Computed values

Sn$_4$ZnSe$_2$Te$_3$ [R3m, no. 160], with the lattice vectors of Sn$_4$CdSe$_2$Te$_3$ by HSE -> theoretical minimum direct band gap 0.712 eV
SrAuSeF [P4/nmm] by LDA -> elastic stiffness coefficient c$_{33}$ 78.12 GPa, elastic stiffness coefficient c$_{44}$ 30.38 GPa, ν (Hill average) 0.341, polycrystalline longitudinal sound velocity 3.612 km s⁻¹, transverse sound velocity v$_t$ of the polycrystalline aggregate 1.774 km s⁻¹, Θ$_D$ (elastic) 224.2 K
Sr$_2$RuS$_4$ [I4/mmm, no. 139], at p = 1 GPa by r²SCAN -> V/N 22.5 Å³ per atom
HgGaSSe [P6$_3$mc, no. 186] by BEEF-vdW -> mean density of states in a window of roughly ±0.2 eV centred on E$_F$ 0.381 states/eV per atom
TiCr$_2$AlC$_2$ [P6$_3$/mmc, no. 194], +2% axial strain in the [0001] direction by HSE -> theoretical bandgap 0.00 eV
BaMnOsO$_6$ [P312, no. 149], ε$_{biax}$ = -4.5% in the (0001) plane, all other strains zero by r²SCAN-L -> maximum atom-resolved spin moment 2.649 μB
FeMn3Ni3 [R3m], -1.6% uniaxial strain along [0001] by v2-sregTM -> mean density of states in a window of roughly ±0.2 eV centred on E$_F$ 1.478 states/eV per atom
RbCN [Pmmn, no. 59] by GGA-PBEsol -> lowest zone-center optical phonon frequency (negative if imaginary) 38.23 cm⁻¹, average ε$_∞$ 2.116, zero-frequency electronic refractive index (directional average) 1.455